Simulation summary

ordered Sc<sub>0.5</sub>Al<sub>0.5</sub>N [C2/m, monoclinic], +1% uniaxial strain along [100] | GGA-PBEsol | volume: 10 Å³/atom
MgGa<sub>2</sub>S<sub>3</sub>Te [P1, triclinic] | DFT-LDA | volume: 24 Å³/atom
B<sub>2</sub>NP [P3m1, trigonal], +3% biaxial strain in the (10-10) plane | HSE06 hybrid DFT | lowest optical phonon at the zone centre (negative if imaginary): 299.6 cm⁻¹
BaPd<sub>2</sub>Si [R-3m, rhombohedral], on the lattice of BaPd2Ga | HSEsol | calculated band gap: 0.0 eV
Sc2Mn3Sn [C2/m] | PBEsol+DMFT | largest lasting moment of a d shell in the paramagnet: 3.228 μB | largest instantaneous moment of a d shell: 3.430 μB
SrGaTaSe5 [C2/c] | GGA-PBEsol (remark: without LO-TO splitting) | highest zone-center phonon: 293 cm-1
γ-Ge3N4 [Fd-3m] | DD-r2SCANH | calculated band gap: 3.8 eV
InSeS<sub>2</sub> [P1, triclinic] | HSE06+D3(BJ) | formation energy: -0.4 eV/atom
K<sub>2</sub>H<sub>2</sub>Te [C2/c, monoclinic] | HSE06 hybrid DFT | volume: 28 Å³/atom
ordered CdS<sub>0.2</sub>Se<sub>0.6</sub>Te<sub>0.2</sub> [R3m, rhombohedral], +2.4% uniaxial strain along [11-20], other dimensions held | PBE0+SOC | calculated band gap: 1.1 eV
CaAl<sub>2</sub>As<sub>2</sub> [R-3m, rhombohedral] | r2SCAN meta-GGA | electron effective mass: 0.34 m_e
Mg7ZnSn4 [P-43m] | PBEsol+D3(BJ) | lowest optical phonon at the zone centre (negative if imaginary): 40.50 cm⁻¹
In<sub>2</sub>Al<sub>2</sub>N<sub>3</sub>As [Cmm2, orthorhombic] | PET-OMat-S (machine-learned potential) | volume: 16 Å³/atom
Cu<sub>2</sub>Ga [P-3m1, trigonal] | HSE06 hybrid DFT | lowest optical phonon at the zone centre (negative if imaginary): 65.20 cm⁻¹
B5N2P2As [I-4m2] | GFN1-xTB (tight binding) | elastic constant C13: 124.1 GPa | elastic constant C33: 395.8 GPa | elastic constant C44: 183.0 GPa | Poisson's ratio (Hill average): 0.192 | Vickers hardness (empirical estimate): 24.68 GPa | longitudinal speed of sound in a polycrystal: 10.72 km/s
BaMgAs<sub>2</sub> [P-6m2, hexagonal] | GGA-PBEsol | calculated band gap: 0.0 eV
TaIrGe [F-43m, cubic] | mBJ | hole mass (harmonic mean over directions): 0.679 m_e
ordered In<sub>0.5</sub>Al<sub>0.5</sub>MoO<sub>4</sub> [P-3m1, trigonal], +0.5% biaxial strain in the (0001) plane | r2SCAN meta-GGA (remark: without LO-TO splitting) | highest zone-center phonon: 1001 cm-1
InBiO<sub>2</sub> [P6<sub>3</sub>/mmc, hexagonal] | BEEF-vdW | lowest optical phonon at the zone centre (negative if imaginary): 35.18 cm⁻¹
BeHgS<sub>2</sub> [Cm, monoclinic] | GGA-PBEsol | lowest optical phonon at the zone centre (negative if imaginary): 23.82 cm⁻¹
Cu<sub>3</sub>Te<sub>2</sub> [P4mm, tetragonal], on the lattice of Ag3Te2 | GGA-PBEsol (remark: doubtful: a control may not isolate what it is meant to, or may not be quite as described) | resistivity times mean free path, ρλ (along c): 93.05 10⁻¹⁶ Ω m²
wurtzite ZnTe [P63mc], +1.8% shear strain between [1-100] and [11-20] | PBEsol on HSE06 bands with spin–orbit coupling | electron mobility at 300 K (mean over directions): 1255 cm²/(V s) | hole mobility at 300 K (mean over directions): 163.2 cm²/(V s) [experiment: unstrained ZnTe (sphalerite, F-43m): electron mobility 340 cm²/(V s) (298 K); unstrained ZnTe (zinc blende, F-43m): hole mobility 100 cm²/(V s) (approximate)]
CaZn<sub>2</sub>P<sub>2</sub> [P-3m1, trigonal], +4.5% uniaxial strain along [11-20] | HSE06 hybrid DFT | calculated smallest direct gap: 1.569 eV
Zr<sub>2</sub>AgAl [P4/mmm, tetragonal], +1% uniaxial strain along [110] | HSE06 hybrid DFT (remark: doubtful: the average over energy may be far from the value at the Fermi level itself, and can even change the other way) | density of states within about 0.2 eV of the Fermi level: 0.613 states/eV per atom